At the GGA-PBE level, Cd incorporated on the Na sublattice (Cd_Na) in Ba2LiNaH6 in No. 225 (1 in 4) (remark: doubtful) shows a net spin magnetization integrated over the cell of 0.333 μ_B and a max. atomic spin moment ms of 0.004 μ_B.